Computed values

Formula, Symmetry, Case, Theory, EA [eV]
ordered RbBr0.5I0.5, #123, "(110) surface, t_film = 17.7 Å", HSE06@PBE, 1.42
alumotantite (aluminum tantalate), -, "(010) surface, t_film = 16.9 Å", AM05, 3.74